DFT results

formula & space group & case & method & remark & result \\
\hline
Si(001)-2x1:Cl & - & reaction Si2H6(g) + Cl* → SiH3* + SiH3Cl(g) (exchange with a surface group; the two bonds swap partners) at a surface Si atom, periodic surface cell, 2.36 nm² & transition-state theory on ωB97M-V//r²SCAN+rVV10 with a CCSD(T) cluster correction & not checked against measurements & log10 r (r in s⁻¹ per free site), from the gas phase at 1 Torr and 400 °C -15.9; log10 r (r in s⁻¹ per free site), from the gas phase at 1 Torr and 600 °C -11.8; log10 r (r in s⁻¹ per free site), from the gas phase at 1 Torr and 800 °C -9.3; log10 r (r in s⁻¹ per free site), from the gas phase at 1 Torr and 1000 °C -7.5; common logarithm of the rate constant in s⁻¹ for the adsorbed reactant to cross the barrier at 400 °C -7.8; common logarithm of the rate constant in s⁻¹ for the adsorbed reactant to cross the barrier at 600 °C -3.6 \\
transition state for conversion of SiH2Cl2 and HI into SiH2ClI and HCl by homogeneous vapor-phase protonolysis & - & singlet pathway & ωB97X-D3(BJ) & - & imaginary frequency magnitude 238 cm⁻¹; Hirshfeld partial charge summed over the first reactant's atoms 0.10 e \\
krypton–antimony neutral-atom pair in isolation & - & b = 0 trajectory on the lowest electronic state found, as a function of relative translational energy & scalar-relativistic Hartree-Fock & not checked against measurements & turning-point distance for a collision energy of 1000 eV 0.687 Å; turning-point distance for a collision energy of 3000 eV 0.4814 Å \\
Al7GaN8 & Cm & Mo dopant on a Ga site, ordered alloy, elemental reference states for all atomic chemical potentials & DFT-HSE06 & a hybrid suits this metal reservoir poorly; not checked against measurements & charge-state -1 formation energy (E_F at the VB maximum) 7.89 eV; charge-state -2 formation energy (E_F at the VB maximum) 12.94 eV \\
the gas-phase dissociative ionization e⁻ + InCl(NEt2) → In(NEt2) + Cl⁺ + 2 e⁻ & - & - & ωB97M-V//ωB97X-D3(BJ) & not checked against measurements & reaction threshold energy from thermochemistry at 0 K 15.46 eV \\
HfO2 & Pca21 & Al on Hf's site, charge +1, spin 1, about C1 symmetry, nucleus: Al with 6 O at 1.92 to 2.02 Å, part of the defect, 1.96 Å from the atom with the most spin & DFT-HSE06 & a lower, rearranged state exists; the electron may be partly the host's own; the isotropic part lacks core polarization & smallest-magnitude principal component of A(²⁷Al) -19.9 MHz; aluminum-27 A-tensor principal value ranked second by magnitude -20.2 MHz; largest-magnitude principal component of A(²⁷Al) -21.4 MHz \\
amorphous SiO2 surface with an OH density of 4.1 nm⁻² & - & reaction O-H* + EtI → O-C2H5* + HI (EtI = iodoethane), 1.45 nm² periodic slab, gas held at 10 Pa & transition-state theory on optB88-vdW//r²SCAN+rVV10 & r2SCAN+rVV10 missed its lab check on sticking probabilities; one patch of a glass that a learned potential made; the slab has a lower form & log10 of the net rate per site in s⁻¹ at 150 °C, for this reaction in the absence of competing ones -12.2; log10 of the net rate per site in s⁻¹ at 250 °C, for this reaction in the absence of competing ones -9.7; log10 of the net rate per site in s⁻¹ at 350 °C, for this reaction in the absence of competing ones -8.0; log10 of the net rate per site in s⁻¹ at 450 °C, for this reaction in the absence of competing ones -6.8 \\
elementary step SiCl2CH3* + * → SiClCH3* + Cl* on Ru(0001) & - & - & rev-vdW-DF2 & not checked against measurements & energy change of the surface reaction, each species adsorbed on its own -0.80 eV \\
zinc-blende InP & F-43m & interstitial P, in its lowest form at each charge & DFT-HSE06 & it may have changed its form & E_v-referenced +1/0 charge-state transition energy at +2% biaxial strain in the (001) plane, most favourable orientation 0.932 eV \\
OH-terminated amorphous InGaZnO4 (6.9 OH nm⁻²) & - & reaction O-InMe(dmp)* + H2O → O-In(OH)(dmp)* + CH4 (co-reactant's ligand exchange; following O-H* + InMe2(dmp) → O-InMe(dmp)* + CH4; the grafted In is bonded to two O of the surface; dmp = 3-dimethylaminopropyl), slab area 1.16 nm² per cell & r²SCAN+rVV10 & one patch of a glass that a learned potential made; charges from the smooth valence density & Bader charge on the reacting In atom in the transition state 1.68 e; Bader charge on the reacting C atom in the transition state -0.31 e; Bader charge on the reacting O atom in the transition state -1.29 e; Bader charge on the reacting H atom in the transition state 0.48 e \\
CuAu-ordered AlGaAs2 & - & Cr dopant on a Ga site, atomically ordered alloy & DD-RSH-CAM & may be too deep; this method missed its lab check on levels & no-phonon line energy for electron trapping by the defect in charge state 0 1.41 eV; lattice reorganization energy λ (e⁻ capture, initial q = 0) 0.17 eV; average phonon energy for electron capture in charge state 0 30 meV; lower bound on the HR factor for electron capture at charge 0 5.5; classical CC-diagram barrier to nonradiative electron trapping by a defect of charge 0 2.36 eV; E_em (radiative e⁻ capture, initial charge 0) 1.25 eV \\
iron-doped wurtzite AlN (4.17% of cation sites) & - & fully relaxed, single Al46Fe2N48 SQS & DFT-r2SCAN & not checked against measurements & cell length a 3.112 Å; cell parameter c 4.988 Å \\
β-Ga2O3 & - & N dopant on an O site, charge +1, on the O site with 3 Ga at 1.84 to 1.94 Å, atom: Ga with 3 O at 1.83 to 1.87 Å and 1 N at 1.96 Å, 2.0 Å from the defect & HSE06 ΔSCF on r²SCAN geometries & such values missed their lab check, which had only other elements & Ga 2p XPS chemical shift vs. the equivalent site in the defect-free crystal 0.42 eV; Ga 2p core-level binding energy shift relative to the average over Ga sites in the perfect crystal 0.46 eV \\
rock salt MgO & - & Os dopant on a Mg site, global-minimum configuration found for each charge state & DFT-r2SCAN & not checked against measurements & trap level E_t − E_v (2+/+) 1.82 eV; pressure derivative of the (+2/+1) level position above the valence-band maximum -18 meV/GPa; rate of change with pressure of E_C − E_T for the (+2/+1) level 79 meV/GPa \\
hydrogenated amorphous silicon, with 10% H (modelled as H12Si108) & - & reaction Si-Si + HF → Si-F + H-Si of one molecule with one Si-Si bond, at one 2.49 Å bond picked for a low transition state, with the attacked Si bonded to 4 Si, and the leaving Si to 4 Si at angles of 82°, 111° and 132° to the bond & r²SCAN on r²SCAN+rVV10 geometries & barely checked against measurements; a learned potential made the glass; other bonds change too; probably about 0.2 eV too low, to judge by coupled cluster on molecules; the highest of 2 saddles & E_TS − E(lowest state of the molecule beside the bond) 0.79 eV \\
bare copper(111) & - & 1,3-diisopropylimidazol-2-ylidene adsorbed, simulation cell cross-section 1.48 nm² & rev-vdW-DF2//r²SCAN+rVV10 & this method missed its lab check on desorption & ΔE_ads for the molecularly adsorbed state (negative = stable) -1.95 eV \\
c-BN & - & Zn interstitial, +2 charge state, 1 × 10²⁰ defects per cm³, excluding phonon scattering by free carriers & PBEsol (partly with r²SCAN force constants) + T-matrix and Boltzmann transport & the same calculation in r2SCAN missed its lab check on dopants that give free carriers; the defect's scattering is probably a little low; from a small supercell, whose images affect the defect strongly & κ_L (300 K, massless defect, IFC perturbation only) 410 W/(m·K) \\
Ta(NH2)F5* isomerization to Ta(HF)(NH)F4* on ε-TaN(10-11) (N termination) & - & - & r²SCAN+rVV10//rev-vdW-DF2 & this method puts whole depositions too far uphill; a bond is so stretched that an adsorbate may be little more than its pieces & energy change of the surface reaction, each species adsorbed on its own 0.75 eV \\
dissociative electron capture by gaseous CHCl2Br to give CCl2Br⁻ and atomic hydrogen & - & - & PBE0-D3(BJ)//ωB97X-D3(BJ) & not checked against measurements & reaction threshold energy from thermochemistry at 0 K 1.81 eV \\
NH3 on bare TiN(111) (Ti termination) & - & molecular adsorbate, areal density 1.08 nm⁻² & rev-vdW-DF2 & the same calculation in r2SCAN+rVV10 missed its lab check & E_ad (negative values indicate attraction to the surface) -1.12 eV \\
B3 (zinc blende) AlN containing 18.8 at.% substitutional Ca (cation-site basis) and 6.25% compensating V_N (N-site basis) & - & fully relaxed, single Al39Ca9N45 SQS & HSE06 on r²SCAN+rVV10 geometries & not checked against measurements & relative energy with respect to the wurtzite phase 149.1 meV per formula unit \\
amorphous GaZnO_x (Ga/Zn = 1/5) & - & O atom (bonded to 4 Zn; 2.63 Å from the defect) at an O vacancy holding one H (charge -1; as H on metal; the missing O was bonded to 4 Zn; nearest metals Zn at 1.8 Å, Zn at 1.8 Å, Zn at 2.2 Å, Zn at 2.7 Å and Zn at 3.3 Å) & LAK on r²SCAN geometries & such values missed their lab check; a learned potential made the glass; metals trap two of the electrons, and in HSE06 such forms are almost never as stable as charge +1 & ¹⁷O quadrupole coupling constant (C_Q) -2.03 MHz \\
an extra Ag atom in amorphous Ta36Si14N50 & - & relaxed from the largest voids, mean over sites & RPBE on r²SCAN geometries & not checked against measurements; a learned potential made the glass; the glass settled further at some sites & E_sol vs. bulk Ag 1.68 eV \\
Al segregated at the Σ9 (114)[1-10] symmetric tilt grain boundary in bcc Mo & - & area per solute atom of 0.84 nm² & RPBE & only its sign in r2SCAN was checked against measurements & Rice-Wang strengthening energy per solute atom (positive = strengthening, negative = embrittling), solute in its most stable site on either fracture surface -0.73 eV \\